First-principles data

We ran HSE06 on r2SCAN geometries on an O atom (bonded to 2 In and 1 Ga at 1.86 to 2.19 Å) in amorphous phase of In-Ga-Zn-O with 3:1:1 cation stoichiometry (quenched sample no. 6, free of defects) (remark: such values missed their lab check; a learned potential made the glass) and found that its ¹⁷O NMR quadrupolar coupling parameter C_Q is 5.42 MHz.

We ran r2SCAN on r2SCAN+rVV10 geometries on a surface Si atom (bonded to 3 O and F, and to O of the adsorbate; 1.3 Å below the adsorbate-free surface's top heavy atom) beside intact adsorbed AlMe2(OiPr) on α-cristobalite SiO2(101) surface with 4.9 F atoms per nm² (adsorbate coverage of 0.61 per nm²) and found that its net Bader charge of the silicon atom in the ground state is 3.25 e and its Bader charge on Si in the core-hole state, including the charge of the hole is 3.46 e.

We ran r2SCAN+rVV10 on rock salt GaN with Li on 4.17% of the cation sites and Hf on 8.33% of the cation sites (stress-free, one quasi-random Ga42Hf4Li2N48 cell) (remark: not checked against measurements) and found that its a-axis length is 4.253 angstrom.

We ran LDA on polar orthorhombic (Pca21) Hf0.5Zr0.5O2 with Ca on 3.12% of the cation sites and W on 3.12% of the cation sites (stress-free, one quasi-random Hf15Zr15CaWO64 cell, uniform polarization reversal through the tetragonal structure) (remark: the same calculation in r2SCAN+rVV10 missed its lab check; real films switch at far lower fields) and found that its ideal coercive field from the steepest point of the switching energy profile, forward is 12.4 MV/cm and its theoretical intrinsic coercivity from the steepest slope of the polarization-reversal path, backward is 12.7 MV/cm.

When the Sc–Ti complex (Sc_Zr–Ti_Zr) in baddeleyite (ZrO2) (charge -1, atom: O with 1 Ti at 1.83 Å, 1 Sc at 2.16 Å and 1 Zr at 2.19 Å, 1.8 Å from the defect) is calculated with r²SCAN, the net Bader charge on O in the ground state is -1.20 e and the shift in the QTAIM atomic charge of O from its value in the defect-free crystal is 0.10 e.

When the reaction of Al(C2H5)Cl2 with HCl to form AlCl3 and C2H6 in the gas phase is calculated with transition-state theory with Eckart tunneling on r2SCAN-D4//ωB97X-D3(BJ) (remark: the same calculation in ωB97M-V missed its lab check on rates), the log10 of the high-pressure-limit rate constant (cm³ molecule⁻¹ s⁻¹) at 100 °C is -12.5, the log10 of the high-pressure-limit rate constant (cm³ molecule⁻¹ s⁻¹) at 200 °C is -12.7, the log10 of the high-pressure-limit rate constant (cm³ molecule⁻¹ s⁻¹) at 300 °C is -12.7 and the log10 of the high-pressure-limit rate constant (cm³ molecule⁻¹ s⁻¹) at 400 °C is -12.8.

When an ordered monolayer of the phosphonic acid C6H6F9O3P (R-PO(OH)2 → RPO3H* + ½ H2, R = 1H,1H,2H,2H-perfluorohexyl) on clean Cu(100) single-crystal surface (2.63 molecules per square nanometre, with 1 in the computational cell) is calculated with r2SCAN+rVV10 on rev-vdW-DF2 geometries (remark: not checked against measurements), the grafting energy per molecule from the vapour onto the ungrafted surface (favourable when negative) is -2.34 eV and the φ (uncoated substrate) is 4.67 eV.

When the V_C–S complex in C1 Mo2 (Pbcn, No. 60) (sulfur with 6 Mo in its first coordination shell) is calculated with RPBE on rescaled r2SCAN geometries (remark: not checked against measurements; the lowest interstitial has a host atom off its site, which may take a high barrier to reach; in the undisturbed crystal it would dissolve less, bind to vacancies more strongly and perhaps move faster), the interstitial S–vacancy binding energy without zero-point correction (positive = attractive) is 1.98 eV and the zero-point-corrected vacancy binding energy E_bind of interstitial S (ZPE from r2SCAN, positive when binding is favorable) is 1.98 eV.

We ran rev-vdW-DF2 on an ordered monolayer of the carboxylic acid C12H24O2 (R-COOH → RCOO* + ½ H2, R = undecyl) on clean Ta(110) single-crystal surface (3.72 molecules per square nanometre, with 2 in the computational cell) (remark: this kind of calculation missed its lab check; such tilts were far too large; a carboxylate has bent over, and binds through its carbon too) and found that its tail tilt ⟨θ⟩ from the surface normal is 50 deg.

When a reaction intermediate of IrCl3 + AlI3 → IrCl2I + AlClI2 (ligand exchange, gas phase) (total spin 1, having the pre-existing bonds as well as the new ones) is calculated with ωB97X-D3(BJ), the molar entropy at 298 K and 1 bar referenced to the isolated reactants is -184.0 J/(mol K), the Ir–Al distance for the extra bond between the two reactants is 2.77 angstrom, the bond order (Mayer) of the additional Ir···Al bonding interaction between the reactants is 0.18, the Ir–I distance for the extra bond between the two reactants is 2.81 angstrom, the bond order (Mayer) of the additional Ir···I bonding interaction between the reactants is 0.39 and the Hirshfeld fragment charge (first reactant) is -0.23 e.

When vacancy-assisted Zn migration in Pd2 Si1 (P-62m, No. 189) (substitutional on the Pd site, paired with V_Pd) is calculated with optB86b-vdW on r2SCAN geometries (remark: the same calculation in r2SCAN missed its lab check), the extrinsic diffusion activation energy (fixed vacancy concentration) is 1.05 eV.

We ran PBE0-D3(BJ)/SMD//B3LYP-D4 with no outer waters on the aqueous conversion of [As(C3H3O4)2(OH)4]⁻ (octahedral, singlet, ligand bound by 2 carboxyl O, protonated at carboxyl O ×2) to [As(C3H2O4)(C3H3O4)(OH)3]⁻ (octahedral, singlet, ligand bound by 3 carboxyl O, protonated at carboxyl O) (balanced by liquid water; ligand, in any protonation state: malonate) (remark: not checked against measurements) and found that its Gibbs energy change under standard-state conditions at 25 °C is -22.3 kJ mol⁻¹.

When 2H-WSe2 (P63/mmc) substitutionally doped with ruthenium to 6.7×10²⁰ cm⁻³ (4.17% of the tungsten sites) (bulk layered crystal, periodic neutral dopants, undoped r2SCAN+rVV10 lattice, site symmetry mm2, no SOC) is calculated with TASK on r2SCAN+rVV10 geometries (remark: not checked against measurements; another form is close in energy, and other methods may prefer it), the doping-induced shift of the fourth-lowest level in the CB-edge splitting is 0.069 eV, the CB-edge spectral weight in the fourth-lowest split level is 14 %, the shift on doping of the fifth-lowest level into which the conduction band edge splits is 0.262 eV and the spectral weight of the fifth-lowest level into which the conduction band edge splits is 11 %.

When a vanadium dopant on a Ga site in zinc-blende GaSb (F-43m, No. 216) (total magnetic moment 2 μB for q = 0 and 3 μB for q = -1) is calculated with HSE06 (remark: such values missed their lab check), the E_rel (q = 0, from the q = -1 geometry) is 0.13 eV, the HR factor, q = 0, starting at the q = -1 geometry is 15, the ħω_eff, charge state q = 0, along the 0/-1 configuration coordinate is 9 meV, the E_rel (q = -1, from the q = 0 geometry) is 0.13 eV, the HR factor, q = -1, starting at the q = 0 geometry is 14 and the ħω_eff, charge state q = -1, along the 0/-1 configuration coordinate is 9 meV.

When aqueous [TeF4(OH)]⁻ (distorted square pyramidal, singlet) is calculated with ωB97M-V/SMD//B3LYP-D4 with no outer waters, the lowest Te–F bond order (Wiberg) is 0.43, the maximum Te–F Wiberg bond index is 0.45 and the WBI of the Te–O(hydroxide) bond is 0.73.

We ran HSE06 on r2SCAN geometries on an O atom (of a hydroxyl; neighbours Zn at 2.03 Å (which has 4 O), In at 2.17 Å (6 O), In at 2.40 Å (6 O); H at 1.000 Å; 1.0 Å from the defect) at two interstitial H from a split H2 (charge 0; as one H on metal and a hydroxyl; the metals nearest to either H are Zn at 1.6 Å, Zn at 2.4 Å, In at 2.5 Å, Zn at 2.6 Å and In at 2.7 Å) in amorphous In-Zn-O with In:Zn = 2:1 (remark: such values missed their lab check; a learned potential made the glass) and found that its ¹⁷O NMR quadrupolar coupling parameter C_Q is -4.04 MHz and its EFG tensor asymmetry is 0.73.

When a Si dangling bond (backed by two Si and one O) with added F (charge 0; 0.2 Å into the amorphous SiO2 from the Si/SiO2 interface at the channel's lower face; nearest its centre are F at 0.8 Å, Si at 0.8 Å and O at 2.0 Å) in a stack of Si(001)-supported HfO2/SiO2 containing La dopants is calculated with PBEsol on HSE06 geometries (remark: atoms' shifts narrowly missed their lab check; one small model of the interface), the defect-induced Si 2p core-level binding energy shift (initial-state approximation, mean of 2 atoms at 4.4 Å from the defect centre) is 0.00 eV and the initial-state Si 2p binding energy shift due to the defect, for a single atom 4.7 Å from the defect centre is 0.02 eV.

We ran PBEsol on HSE06 geometries on the Ga–Li complex (Ga_Al–Li_Al) in 2H-AlN (charge -1, spin 1/2, about Cs symmetry, nucleus: Al with 4 N at 1.87 to 1.91 Å, 1.88 Å from the atom with the most spin, mean of 2 alike) (remark: the isotropic part lacks core polarization) and found that its isotropic ²⁷Al HFCC is -19.7 MHz and its ²⁷Al anisotropic hyperfine constant b (A∥ = a + 2b) is 0.78 MHz.

When the Nb–F complex (Nb_Hf–F_i) in monoclinic HfO2 (P21/c, No. 14) (charge -1, spin 1/2, about C1 symmetry, nucleus: Hf with 7 O at 2.04 to 2.26 Å, 3.44 Å from the atom with the most spin) is calculated with r2SCAN on HSE06 geometries (remark: hardly checked against measurements for such a metal; the isotropic part lacks core polarization), the ¹⁷⁷Hf Fermi contact hyperfine interaction is 13.2 MHz and the ¹⁷⁷Hf anisotropic hyperfine parameter b (A∥ = a + 2b) is -0.29 MHz.

We ran PBEsol on rescaled r2SCAN geometries on an interstitial Cl atom (Cl_i) in Au (Fm-3m, No. 225) (1 bar Cl2 atmosphere, in the absence of compound formation) (remark: not checked against measurements; the small cell strains the interstitial, raising its energy) and found that its base-10 logarithm of the solid solubility of chlorine at 100 °C in atoms per matrix atom is -49.8, its base-10 logarithm of the solid solubility of chlorine at 400 °C in atoms per matrix atom is -29.5 and its base-10 logarithm of the solid solubility of chlorine at 800 °C in atoms per matrix atom is -20.0.

We ran rev-vdW-DF2 on the band of the skeletal bend at Si bonded to three F and Mo (mixed with the Mo-F stretch of F bonded to Mo and Si; the higher in wavenumber of 2 such; one mode per cell) at the reacting site before the step F* + SiF3* → SiF4 (earlier: SiF4 dissociates at its bond to F) on uncovered (110) face of molybdenum (1.1 nm² surface cell) (remark: such values missed their lab check in r2SCAN+rVV10) and found that its ν̃_harm is 415 1/cm.

When H_i defect in amorphous In-Sb oxide, cation ratio In:Sb = 5:1 (12 sampled electron trap sites, EF at the CBM) is calculated with r²SCAN (remark: a learned potential made the glass; not checked against measurements), the fraction of sites where charge state +1 has the lowest formation energy is 100 %.

We ran ωB97X-D3(BJ) on the transition state for the gas-phase protolysis reaction Ti(CH3)Cl3 + CH3OH → Ti(CH3O)(CH3)Cl2 + HCl (singlet-state reaction) and found that its forming H–Cl bond length is 1.45 angstrom and its Mayer bond order of the developing hydrogen–chlorine bond is 0.65.

We ran rev-vdW-DF2 with HSE06 band edges on K on Cd's site in Mg3CdTe4 (P-43m) (an ordered alloy, with the pure elements as reservoirs) (remark: not converged with the cell's size; not checked against measurements) and found that its midgap formation energy is 0.28 eV and its most stable charge state with the Fermi level at midgap is -1 e.